DFT results

DFT-r2SCAN predicts that Ga1 Pt2 Sc4 in R$\bar{3}$m, No. 166 has an interband ε$_{2}$ at 0.5 eV of 57, an interband ε$_{2}$ at 0.75 eV of 38, an interband ε$_{2}$ at 1 eV of 31, an interband ε$_{2}$ at 1.25 eV of 26, an interband ε$_{2}$ at 1.5 eV of 23 and an interband ε$_{2}$ at 2 eV of 12.
DFT-r2SCAN gives Bi1 Nb6 Sn1 in Pm$\bar{3}$, No. 200 an interband ε$_{2}$ at 0.5 eV of 69, an interband ε$_{2}$ at 0.75 eV of 54, an interband ε$_{2}$ at 1 eV of 37, an interband ε$_{2}$ at 1.25 eV of 38, an interband ε$_{2}$ at 1.5 eV of 38 and an interband ε$_{2}$ at 2 eV of 26.
DFT-r2SCAN predicts that Fe5 Sn1 in P$\bar{3}$m1, No. 164 has an interband ε$_{2}$ at 0.5 eV of 48, an interband ε$_{2}$ at 0.75 eV of 40, an interband ε$_{2}$ at 1 eV of 33, an interband ε$_{2}$ at 1.25 eV of 24, an interband ε$_{2}$ at 1.5 eV of 23 and an interband ε$_{2}$ at 2 eV of 15.
DFT-r2SCAN gives Ga1 In2 Ir2 in Ibam, No. 72 an interband ε$_{2}$ at 0.5 eV of 57, an interband ε$_{2}$ at 0.75 eV of 43, an interband ε$_{2}$ at 1 eV of 24, an interband ε$_{2}$ at 1.25 eV of 16, an interband ε$_{2}$ at 1.5 eV of 13 and an interband ε$_{2}$ at 2 eV of 14.
DFT-r2SCAN gives Ag1 Al1 Sr1 in P2$_{1}$/c, No. 14 an interband ε$_{2}$ at 3 eV of 6.6 and an interband ε$_{2}$ at 5 eV of 3.9.
DFT-r2SCAN gives Zr2NiSi2 in C2/m an interband ε$_{2}$ at 0.5 eV of 47, an interband ε$_{2}$ at 0.75 eV of 31, an interband ε$_{2}$ at 1 eV of 26, an interband ε$_{2}$ at 1.25 eV of 24, an interband ε$_{2}$ at 1.5 eV of 23 and an interband ε$_{2}$ at 2 eV of 20.
DFT-r2SCAN gives La8 Pd1 Zn2 in C2/m, No. 12 an interband ε$_{2}$ at 3 eV of 9.0 and an interband ε$_{2}$ at 5 eV of 4.9.
DFT-r2SCAN predicts that Ag1 Ba4 Zn3 in Pmm2, No. 25 has an interband ε$_{2}$ at 3 eV of 5.7 and an interband ε$_{2}$ at 5 eV of 2.8.
DFT-r2SCAN gives Al5 Ni3 Sc2 in Cmc2$_{1}$, No. 36 an interband ε$_{2}$ at 3 eV of 12 and an interband ε$_{2}$ at 5 eV of 8.6.
DFT-r2SCAN gives Al1 Pd1 Pt2 in P4/mbm, No. 127 an interband ε$_{2}$ at 0.5 eV of 45, an interband ε$_{2}$ at 0.75 eV of 41, an interband ε$_{2}$ at 1 eV of 32, an interband ε$_{2}$ at 1.25 eV of 36, an interband ε$_{2}$ at 1.5 eV of 28 and an interband ε$_{2}$ at 2 eV of 24.
DFT-r2SCAN predicts that Ba1 Ge1 Ni2 in R$\bar{3}$m, No. 166 has an interband ε$_{2}$ at 0.5 eV of 5.8, an interband ε$_{2}$ at 0.75 eV of 10, an interband ε$_{2}$ at 1 eV of 11, an interband ε$_{2}$ at 1.25 eV of 13, an interband ε$_{2}$ at 1.5 eV of 13 and an interband ε$_{2}$ at 2 eV of 13.
DFT-r2SCAN predicts that Ag6 Au5 Pd1 in C2/m, No. 12 has an interband ε$_{2}$ at 0.5 eV of 56, an interband ε$_{2}$ at 0.75 eV of 14, an interband ε$_{2}$ at 1 eV of 5.2, an interband ε$_{2}$ at 1.25 eV of 3.4, an interband ε$_{2}$ at 1.5 eV of 3.4 and an interband ε$_{2}$ at 2 eV of 5.9.
DFT-r2SCAN gives HfCo2Ir in P4/mmm an interband ε$_{2}$ at 0.5 eV of 26, an interband ε$_{2}$ at 0.75 eV of 27, an interband ε$_{2}$ at 1 eV of 34, an interband ε$_{2}$ at 1.25 eV of 37, an interband ε$_{2}$ at 1.5 eV of 30 and an interband ε$_{2}$ at 2 eV of 31.
DFT-r2SCAN gives Ge3 Nb1 Pt4 Y2 in P$\bar{4}$m2, No. 115 an interband ε$_{2}$ at 3 eV of 13 and an interband ε$_{2}$ at 5 eV of 10.
DFT-r2SCAN predicts that ordered Cu$_{3}$In$_{0.2}$Al$_{0.8}$ in P4/mmm, No. 123 has an interband ε$_{2}$ at 0.5 eV of 40, an interband ε$_{2}$ at 0.75 eV of 9.1, an interband ε$_{2}$ at 1 eV of 3.7, an interband ε$_{2}$ at 1.25 eV of 2.1, an interband ε$_{2}$ at 1.5 eV of 1.4 and an interband ε$_{2}$ at 2 eV of 2.1.
DFT-r2SCAN predicts that NbAgAu in P4/nmm has an interband ε$_{2}$ at 3 eV of 13 and an interband ε$_{2}$ at 5 eV of 6.9.
r2SCAN+rVV10 predicts that Fr2 Se3 Te2 in C2/m, No. 12 has an interband ε$_{2}$ at 0.5 eV of 47, an interband ε$_{2}$ at 0.75 eV of 18, an interband ε$_{2}$ at 1 eV of 13, an interband ε$_{2}$ at 1.25 eV of 13, an interband ε$_{2}$ at 1.5 eV of 19 and an interband ε$_{2}$ at 2 eV of 8.0.
DFT-r2SCAN gives Mn1 Ni5 Sb1 in P4/mmm, No. 123 an interband ε$_{2}$ at 0.5 eV of 67, an interband ε$_{2}$ at 0.75 eV of 55, an interband ε$_{2}$ at 1 eV of 45, an interband ε$_{2}$ at 1.25 eV of 46, an interband ε$_{2}$ at 1.5 eV of 41 and an interband ε$_{2}$ at 2 eV of 24.
DFT-r2SCAN predicts that Au1 Mg3 Y4 in P4/mmm, No. 123 has an interband ε$_{2}$ at 3 eV of 9.3 and an interband ε$_{2}$ at 5 eV of 5.4.
DFT-r2SCAN gives Ge3 Pd2 Sc2 in Cmcm, No. 63 an interband ε$_{2}$ at 3 eV of 15 and an interband ε$_{2}$ at 5 eV of 8.3.
DFT-r2SCAN gives In2 Mg3 Sc4 in P$\bar{3}$m1, No. 164 an interband ε$_{2}$ at 3 eV of 9.5 and an interband ε$_{2}$ at 5 eV of 12.
r2SCAN+rVV10 predicts that Sr2InAs2 in Cmc21 has an interband ε$_{2}$ at 3 eV of 11 and an interband ε$_{2}$ at 5 eV of 7.5.
DFT-r2SCAN predicts that Al3 Ir2 Ni1 Ti2 Zr1 in Amm2, No. 38 has an interband ε$_{2}$ at 3 eV of 21 and an interband ε$_{2}$ at 5 eV of 10.
DFT-r2SCAN gives Mg6 Pd5 Zn1 in Immm, No. 71 an interband ε$_{2}$ at 0.5 eV of 130, an interband ε$_{2}$ at 0.75 eV of 44, an interband ε$_{2}$ at 1 eV of 17, an interband ε$_{2}$ at 1.25 eV of 8.9, an interband ε$_{2}$ at 1.5 eV of 5.5 and an interband ε$_{2}$ at 2 eV of 5.9.
DFT-r2SCAN gives Co2 Fe1 Ti8 in C2/m, No. 12 an interband ε$_{2}$ at 3 eV of 23 and an interband ε$_{2}$ at 5 eV of 8.7.
DFT-r2SCAN gives YbB12 in Fm-3m an interband ε$_{2}$ at 0.5 eV of 53, an interband ε$_{2}$ at 0.75 eV of 30, an interband ε$_{2}$ at 1 eV of 17, an interband ε$_{2}$ at 1.25 eV of 11, an interband ε$_{2}$ at 1.5 eV of 10 and an interband ε$_{2}$ at 2 eV of 9.8.
r2SCAN+rVV10 predicts that Pt3 S1 Te4 Y8 in R$\bar{3}$m, No. 166 has an interband ε$_{2}$ at 0.5 eV of 56, an interband ε$_{2}$ at 0.75 eV of 24, an interband ε$_{2}$ at 1 eV of 12, an interband ε$_{2}$ at 1.25 eV of 9.8, an interband ε$_{2}$ at 1.5 eV of 6.1 and an interband ε$_{2}$ at 2 eV of 3.5.
DFT-r2SCAN predicts that rock-salt PrO has an interband ε$_{2}$ at 3 eV of 1.2 and an interband ε$_{2}$ at 5 eV of 0.35.
DFT-r2SCAN gives ordered Ta$_{0.5}$Nb$_{0.5}$C in R$\bar{3}$m, No. 166 an interband ε$_{2}$ at 0.5 eV of 56, an interband ε$_{2}$ at 0.75 eV of 28, an interband ε$_{2}$ at 1 eV of 16, an interband ε$_{2}$ at 1.25 eV of 11, an interband ε$_{2}$ at 1.5 eV of 9.9 and an interband ε$_{2}$ at 2 eV of 8.8.
DFT-r2SCAN predicts that In5 Pt1 Sr1 in P4/mmm, No. 123 has an interband ε$_{2}$ at 0.5 eV of 45, an interband ε$_{2}$ at 0.75 eV of 43, an interband ε$_{2}$ at 1 eV of 47, an interband ε$_{2}$ at 1.25 eV of 41, an interband ε$_{2}$ at 1.5 eV of 35 and an interband ε$_{2}$ at 2 eV of 21.
DFT-r2SCAN predicts that O4 Pd1 Sr2 in I4/mmm, No. 139 has an interband ε$_{2}$ at 3 eV of 2.3 and an interband ε$_{2}$ at 5 eV of 5.1.
r2SCAN+rVV10 predicts that Bi1 Co1 La1 Sn2 in P4/mmm, No. 123 has an interband ε$_{2}$ at 3 eV of 17 and an interband ε$_{2}$ at 5 eV of 7.1.